Calculated properties

| Formula | System | Functional | Remark | Result |
|---|---|---|---|---|
| α-cristobalite SiO2(101) with 4.9 single silanols per nm² | reaction Ta-O-H* + HfCl4 → Ta-O-HfCl3* + HCl (next cycle's ligand exchange; following O-H* + TaCl5 → O-TaCl4* + HCl and then O-TaCl4* + H2O → O-TaCl3(OH)* + HCl and then O-TaCl3(OH)* + H2O → O-TaCl2(OH)2* + HCl and then O-TaCl2(OH)2* + H2O → O-TaCl(OH)3* + HCl and then O-TaCl(OH)3* + H2O → O-Ta(OH)4* + HCl; the grafted Ta is bonded to one O and one OH of the surface), 1.63 nm² cell | RPBE//r2SCAN+rVV10 | not checked against measurements | reactant adsorption energy (negative if bound) -0.77 eV; overall reaction energy, from separated reactants to separated products -0.09 eV; energy of reaction from isolated reactants to isolated products, at the best site identified -0.17 eV; ΔE_rxn from the separated reactants to the adsorbed products, prior to desorption 0.13 eV; desorption energy of the gas-phase product -0.22 eV |
| H-covered Si(001)-2×1 | reaction Ga(CH3)3(g) + H* → Ga(CH3)2* + CH4(g) (exchange with a surface group; the two bonds swap partners) at a surface Si atom, 2.36 nm² cell | rev-vdW-DF2//r2SCAN+rVV10 | not checked against measurements | E_ads before reaction (negative = bound) -0.44 eV; energy of the separated products relative to the separated reactants -0.95 eV; energy of the adsorbed products relative to the separated reactants, prior to desorption -1.09 eV; E_des of the gas-phase product 0.14 eV |